- tetragonal PdNbZr2 (110) surface (space group P4/mmm), 4.7 Å film: DFT-r2SCAN mean distance to the nearest neighbour 2.715 Å, distance between the film's outermost nuclei 2.585 Å, shortest distance between two atoms 2.714 Å